With PET-OMAD-S+D3(BJ) (machine-learned potential), we obtain for the (001) surface of BaCuAs (space group P213) (6.6 Å film) a surface energy per unit area of 1.00 J m-2. With AM05, we obtain for a neutral Ge-on-Sn antisite defect (GeSn) in GePtSn (space group #216) (24-atom cell) a near-Fermi-level density of states (DOS, window half-width ≈ 0.4 eV) of 0.385 states/eV per atom. Calculations on the (110) surface of Zr2TiNi (space group P4mm) (8.7 Å film) with PBEsol yield a vacuum work function of 3.75 eV. Calculations on the (101) surface of MnCo5 (space group P4/mmm) (9.5 Å film) with PBEsol (remark: doubtful) yield a surface energy per unit area of 3.05 J m-2. With HSE06, we obtain for a film, in (11-20) orientation, of Co2NiSi5Ta (about 8 Å thick (on the ordered crystal's own axes), with Pt for the outermost Co) a calculated band gap E_g of 0.00 eV. Calculations on Be6NiO8 (space group Fm-3m) with HSE12 yield a CBM effective mass of 0.84 m0. Calculations on a neutral Sb interstitial in La3Sb2S (space group P-3m1) (24-atom cell) with MS-PBEl (remark: doubtful: the average over energy may be far from the value at the Fermi level itself, and can even change the other way) yield a near-Fermi-level density of states (DOS, window half-width ≈ 0.4 eV) of 0.289 states/eV per atom. With DD-RSH-CAM, we obtain for a Sn substitutional on Si (SnSi) in O7Si2SrTi (space group #63) (1 in 8) a calculated widest gap in the density of states around E_F of 7.510 eV and a calculated HOMO-LUMO energy gap ΔE_HL of 7.510 eV. With PBEsol, we obtain for Br3F3InO3Sn5 (space group #1) (middle pair) a cell parameter a of 7.988 angstrom, a lattice constant b of 9.087 angstrom, a cell parameter along the c axis of 8.884 angstrom and a minimum In–In separation of 4.102 angstrom. Calculations on CoPtSi4TiW (space group #8) with r²SCAN yield a near-Fermi-level density of states (DOS, window half-width ≈ 0.4 eV) of 0.493 states/eV per atom. Calculations on the (100) facet of MnNi2Zn (space group #139) (7.5 Å film) with HLE17 yield a magnetic moment of 1.18 μB per atom. Calculations on Ba4Ir2CuAu (space group Pm) with LDA yield a near-Fermi-level density of states (DOS, window half-width ≈ 0.4 eV) of 0.655 states/eV per atom. Calculations on the (010) facet of Sc6SeTe2 (space group #12) (3.8 Å film) with vdW-DF-cx (remark: doubtful: it includes the strain energy of another functional's geometry) yield a surface energy per unit area of 1.40 J m-2. Calculations on a S substitutional on Sb (SSb) in InSb (space group #156) (1 in 18) with r²SCAN+SOC (remark: doubtful: it includes the strain energy of another functional's geometry) yield an energy of substitution of -0.17 eV. With BLYP, we obtain for a neutral Mg-on-Ti antisite defect (MgTi) in CMgTi3 (space group #221) (40-atom cell, from the pure elements) (remark: doubtful: it includes the strain energy of another functional's geometry) a formation energy of 1.16 eV. Calculations on the (10-10) facet of GeNi3Si2Ti3 (space group #189) (21.0 Å film) with PBEsol yield a near-Fermi-level density of states (DOS, window half-width ≈ 0.2 eV) of 0.710 states/eV per atom.